{"formula": "WAlO4", "sg": "Cmmm", "case": "+1.5% equibiaxial strain in (001), other strain components zero", "xc": "HSE06", "density of states within about 0.2 eV of the Fermi level [states/eV per atom]": 0.057, "energy relative to the unstrained cell [meV/atom]": 8.455, "mean in-plane stress, positive in tension [GPa]": 8.859}
{"formula": "Au2CO3", "sg": "P21/m", "xc": "PBEsol", "density [g/cm³]": 9.241, "mean distance to the nearest neighbour [Å]": 1.556, "lattice constant a [Å]": 3.023, "lattice constant b [Å]": 9.335, "lattice constant c [Å]": 5.973, "β of the conventional cell [°]": 104.6}
{"formula": "Ba5SrLa2In8", "sg": "I4/mmm", "case": "+1% biaxial strain in the (100) plane", "xc": "r2SCAN", "volume [Å³/atom]": 37}
{"formula": "Hg3Zn3Se4Te2", "sg": "P3m1", "case": "+3% equibiaxial strain in (0001), other strain components zero", "xc": "PET-MAD-S 1.6 (machine-learned potential)", "energy relative to the unstrained cell [meV/atom]": 15.79, "mean in-plane stress, positive in tension [GPa]": 2.829}
{"formula": "Ir2GaB2", "sg": "I4/mmm", "xc": "PET-OMAD-S (machine-learned potential)", "remark": "without LO-TO splitting", "top optical phonon [cm-1]": 654}
{"formula": "Mg2Sc2Pd3Pt9", "sg": "Cm", "case": "Cm order with 42% unlike pairs", "xc": "r2SCAN+SOC", "remark": "doubtful: it includes the strain energy of another functional's geometry", "energy relative to the I4/mmm order [meV/atom]": -0.667}
{"formula": "Mn3FeNi2", "sg": "P4/mmm", "xc": "PBEsol", "lattice constant a [Å]": 2.851, "lattice constant c [Å]": 8.434, "density [g/cm³]": 8.190, "mean distance to the nearest neighbour [Å]": 2.450}
{"formula": "W4Te7Se", "sg": "Cm", "xc": "TPSS", "remark": "doubtful: it includes the strain energy of another functional's geometry", "energy of formation [eV/atom]": -0.1}